{"formula": "AsNbSi(1 0 0) surface", "sg": "#129", "case": "film thickness 7.0 Å", "xc": "DFT (r2SCAN)", "surface energy [J/m2]": 1.99}
{"formula": "N₃Nb₂Ta(101̄0) surface", "sg": "#155", "case": "film thickness 5.9 Å", "xc": "DFT (r2SCAN)", "surface energy [J/m2]": 3.23}
{"formula": "Bi₃Se₄", "sg": "#166", "case": "Sb_Bi (site 1 of 2), sublattice concentration 1/12", "xc": "PBE+D3", "remark": "doubtful: it includes the strain energy of another functional's geometry", "substitution energy [eV]": 0.36}
{"formula": "titanium monosulfide(112̄0) surface", "sg": "#187", "case": "film thickness 6.4 Å", "xc": "DFT (LDA)", "work function [eV]": 4.03}
{"formula": "alpha-arsenic", "xc": "DFT (LDA)", "bulk modulus [GPa]": 64, "observed": "bulk modulus 59 GPa"}
{"formula": "AlGa₂InO₆", "sg": "#8", "xc": "DFT (PBEsol)", "calculated widest gap near the Fermi level [eV]": 1.952, "calculated gap between filled and empty levels [eV]": 1.952}
{"formula": "Hf₂S₅SeTa", "sg": "#156", "case": "V_S⁰ (site 2 of 5), supercell size: 36 atoms, reference: pure elements", "xc": "DFT (PBE)", "remark": "doubtful: it includes the strain energy of another functional's geometry", "formation energy [eV]": 3.82}
{"formula": "In2GaSb3", "sg": "Imm2", "case": "(010) surface, 20.3 Å film", "xc": "DFT (PBEsol)", "ionization potential [eV]": 4.43}
{"formula": "C₂GeSi₃(0 1 0) surface", "sg": "#9", "case": "film thickness 5.0 Å", "xc": "DFT (PBEsol)", "work function [eV]": 5.10}
{"formula": "C₂CoFeO₆", "sg": "#148", "case": "In_Co, sublattice concentration 1/4", "xc": "DFT (LDA)", "remark": "doubtful", "density of states within about 0.4 eV of the Fermi level [states/eV per atom]": 0.629, "spin polarisation near the Fermi level [%]": -95.66}
{"formula": "CdCoF₄(0 1 0) surface", "sg": "#65", "case": "film thickness 13.9 Å", "xc": "DFT (PBEsol)", "work function [eV]": 5.43}
{"formula": "Mg3CdSnSiO8", "sg": "R3m", "xc": "SevenNet-0 (machine-learned potential)", "formation energy [eV/atom]": -2.22}